DFT results

compound & space group & system & functional & remark & calculated band gap [eV] \\
\hline
Al3As2Sb & I-4m2, No. 119 & under biaxial strain of -4.5% in the (001) plane, other dimensions fixed & WC & - & 0.7 \\
RbNaLiH3 & Imm2, No. 44 & - & DD-RSH-CAM+SOC & - & 5.2 \\
Mg2CdZnO4 & P-4m2, No. 115 & under biaxial strain of +3% in the (001) plane, other dimensions fixed & sX-LDA & - & 2.6 \\
Al3B2As5 & Imm2 & - & HSEsol & - & 1.3 \\
ScTaO4 & Pnc2 & - & HSE06 & - & 5.3 \\
FrOsF6 & R-3m & +2% biaxial strain in the (10-10) plane, other dimensions held & r2SCANh & - & 3.3 \\
NbTa2Mo & Fm-3m, No. 225 & - & HSE06 & - & 0.0 \\
Hf5ZrO6 & P-6, No. 174 & shear strain of +1.5% between the [1-100] and [0001] directions & HISS & doubtful & 0.3 \\
L21 NbFe2Al & - & under biaxial strain of +2% in the (110) plane, other dimensions fixed & LDA & - & 0.0 \\
AgAl3As2Se2 & P-4m2, No. 115 & - & HSE06 & - & 2.1 \\
TiOsGa2 & F-43m, No. 216 & fixed TiOsAl2 cell & LAK & - & 0.0 \\
Cs2Sr2PAs & P4mm, No. 99 & - & RS-DDH & - & 2.1 \\
AgIn2AsTe2 & I-4m2, No. 119 & - & WC & - & 0.0 \\
Fr2LuAgI2Br4 & I4/mmm, No. 139 & - & HSE06 & - & 3.7 \\
Rb3CuI2 & Immm, No. 71 & fixed Rb3AuI2 cell & HSE03 & - & 2.5 \\
LaNi2Ga & P6_3/mmc, No. 194 & - & LDA & - & 0.0 \\